WC gives the (010) surface plane of orthorhombic Ge5Si (space group Imm2) (18.2 Å layer with hydrogen surface passivation) an EA of 3.76 eV.
PBEsol+D3(BJ) gives the (110) surface plane of zinc-blende cadmium(II) selenide (space group F-43m) (17.2 Å thin film) an EA of 4.71 eV. As measured, CdSe (hexagonal, P63mc) has an electron affinity of 4.95 eV.
HSEsol gives the (10-10) surface plane of 2H-aluminium nitride (10.8 Å thin film) an EA of 2.75 eV. In experiments on AlN (wurtzite, P63mc), the electron affinity is 1.9 eV (298 K).
WC gives a sheet of platinum(IV) selenide an EA of 4.34 eV.
DFT (PBE) predicts that the (11-20) surface plane of trigonal ordered Sn0.25Si0.75 (space group P3m1) (6.0 Å layer with hydrogen surface passivation) has an EA of 3.00 eV.
rev-vdW-DF2 predicts that a sheet of CdI2-type platinic oxide (1-layer slab) has an EA of 5.58 eV.
HSEsol gives the (11-20) surface plane of rhombohedral ordered AlP0.5As0.5 (space group R3m) (9.9 Å thin film) an EA of 4.48 eV.
HSEsol gives the (11-20) surface of CuPt-ordered InGaAs2 (space group R3m) (8.4 Å film) an EA of 3.87 eV.
DFT (PBE) gives a sheet of WSeTe (space group P-3m1) (2 layers) an EA of 3.99 eV.
DFT (PBE) gives the (010) surface of Ge2SiN4 (space group P21/m) (7.6 Å film) an EA of 4.82 eV.
AM05 gives the (11-20) surface of YInTeSe (space group R3m) (6.3 Å film) an EA of 2.99 eV.
HSE06@PBE gives a sheet of trigonal Si3H (space group P-3m1) (1-layer slab) an EA of 3.45 eV.
DFT (PBEsol) gives the (010) surface plane of monoclinic ordered Mg0.25Zn0.75S0.75Se0.25 (space group Cm) (9.7 Å thin film) an EA of 3.56 eV.
DFT (PBEsol) gives a sheet of SiSe2 an EA of 3.34 eV.
DFT (PBE) predicts that the neutral point defect Se_Te (6-fold site) in a sheet of Sc2SeTe2 (35-atom simulation cell) (remark: doubtful) has an EA of 4.82 eV.
DFT-LDA gives the (100) surface plane of orthorhombic Ga3NAs2 (space group Imm2) (3.8 Å thin film) an EA of 3.64 eV.
HSE06@PBE predicts that the (11-20) surface plane of trigonal CaGaGeH (space group P3m1) (8.3 Å thin film) has an EA of 3.23 eV.
DFT (PBE) gives the (11-20) surface plane of trigonal ordered Mg0.25Cd0.25Zn0.5S (space group P3m1) (3.9 Å thin film) an EA of 3.13 eV.
r2SCAN meta-GGA gives the (0001) surface plane of beta-trisilicon tetranitride (7.3 Å thin film) an EA of 3.55 eV. Measurements on Si3N4 (amorphous) find an electron affinity of 2.1 eV.
DFT-LDA gives a sheet of Ga6Te3SeS2 (remark: doubtful) an EA of 4.00 eV.
DFT (PBE) predicts that the (100) surface plane of tetragonal bismuth oxyselenide (space group I4/mmm) (7.7 Å thin film) has an EA of 3.70 eV.
PBEsol+D3(BJ) gives the (11-20) surface plane of trigonal ordered Mg0.25Zn0.75O (space group P3m1) (6.5 Å thin film) an EA of 4.23 eV.
LAK predicts that the (11-20) surface plane of rhombohedral ZrSiC2 (space group R3m) (9.9 Å thin film) has an EA of 2.75 eV.
DFT (PBE) predicts that the (010) surface of AlBN2 (space group Cm) (5.3 Å film) has an EA of 3.13 eV.